[r²SCAN-D4//PBE0-D3(BJ)] gas-phase reaction WO2I2 → WOI2 + O (remark: not checked against measurements): molar reaction enthalpy at 298 K = 694.5 kJ/mol
[ωB97M(2)//PBE0-D3(BJ)] gas-phase reaction GeH3(OEt) → GeH2 + EtOH (remark: not checked against measurements): enthalpy change of the reaction at 298 K = 177.8 kJ/mol
[ωB97M(2)//PBE0-D3(BJ)] gas-phase reaction Al(N(CH3)2)2Br → Al(N(CH3)2)2 + Br (remark: not checked against measurements): molar reaction enthalpy at 298 K = 441.2 kJ/mol
[PBE0-D3(BJ)//ωB97X-D3(BJ)] homogeneous gas-phase ligand-transfer reaction AlH(CH₃)₂ + SiH₃N(CH₃)₂ → AlH(N(CH₃)₂)(CH₃) + SiH₃CH₃ (remark: not checked against measurements): ΔH of reaction at 298 K = -50.7 kJ/mol
[PW6B95-D3(BJ)//ωB97X-D3(BJ)] vapor-phase ligand metathesis of MoCl₅ with SiH₂Cl₂ giving MoHCl₄ and SiHCl₃ (remark: not checked against measurements): ΔH of reaction at 298 K = -32.8 kJ/mol
[r²SCAN-D4//PBE0-D3(BJ)] gas-phase reaction SnH3I → SnH2 + HI (remark: not checked against measurements): enthalpy change of the reaction at 298 K = 190.5 kJ/mol
[r²SCAN+rVV10//PBE0-D3(BJ)] gas-phase reaction RuOF4 → RuOF3 + F (remark: not checked against measurements): molar reaction enthalpy at 298 K = 331.8 kJ/mol
[CCSD(T)//PBE0-D3(BJ)] gas-phase reaction WOI2 → WOI + I (remark: not checked against measurements): molar reaction enthalpy at 298 K = 319.4 kJ/mol